BEEF-vdW predicts that Sn₂P₂Te₅ [P3̄m1, no. 164] has a lowest optical phonon at the zone centre (negative if imaginary) of -100.5 cm⁻¹.
DFT (r2SCAN) gives AlBAs₂ [P4̄m2, no. 115] (+0.5% biaxial strain in the (001) plane) a lowest optical phonon at the zone centre (negative if imaginary) of 132.8 cm⁻¹, a mean lattice thermal conductivity at 300 K of 82.49 W/(m K), a lattice thermal conductivity across the c axis at 300 K of 86.75 W/(m K), a lattice thermal conductivity along the c axis at 300 K of 73.96 W/(m K) and a mean lattice thermal conductivity at 300 K with a single isotope of each element of 83.66 W/(m K).
DFT (PBEsol) predicts that YMo2Si2C [P4/mmm] has a lowest optical phonon at the zone centre (negative if imaginary) of 122.0 cm⁻¹, a resistivity from phonons at 300 K (in the basal plane) of 49.15 μΩ cm, a resistivity from phonons at 300 K (along c) of 54.52 μΩ cm, an electron-phonon coupling constant λ of 0.829 and an electrons' mean free path at 300 K of 3.421 nm.
r2SCAN+D3(BJ) gives Zr3Ti3Te4 [Amm2] (+2% uniaxial strain along [100], other dimensions held) a lowest optical phonon at the zone centre (negative if imaginary) of 60.53 cm⁻¹.
DFT (PBEsol) gives VRu2Ga [Fm-3m] a lowest optical phonon at the zone centre (negative if imaginary) of 180.0 cm⁻¹.
DFT (PBEsol) predicts that ZrHf₂S₆ [Cm, no. 8] (+1% uniaxial strain along [100]) has a lowest optical phonon at the zone centre (negative if imaginary) of 58.23 cm⁻¹.
DFT (PBEsol) predicts that AuGeTaO5 [C2/c] has a lowest optical phonon at the zone centre (negative if imaginary) of -131.6 cm⁻¹, a mean electronic relative permittivity of 5.300 and a long-wavelength refractive index (mean over directions) of 2.302.
PET-OMAD-S (machine-learned potential) predicts that Cd₂STe [Pmn2₁, no. 31] (at 1.5 GPa) has a lowest optical phonon at the zone centre (negative if imaginary) of 26.99 cm⁻¹.
DFT (PBEsol) predicts that CdCu₂SiSeTe₃ [Cm, no. 8] (-1% uniaxial strain along [100]) has a lowest optical phonon at the zone centre (negative if imaginary) of 41.82 cm⁻¹.
DFT (PBEsol) predicts that Bi2S3 [R-3c] (+1.6% uniaxial strain along [0001]) has a lowest optical phonon at the zone centre (negative if imaginary) of 43.35 cm⁻¹.
WC gives CdBe₃Te₄ [P4̄3m, no. 215] a lowest optical phonon at the zone centre (negative if imaginary) of 61.95 cm⁻¹.
DFT (r2SCAN) predicts that Mn2N [P63/mmc] has a lowest optical phonon at the zone centre (negative if imaginary) of 166.6 cm⁻¹.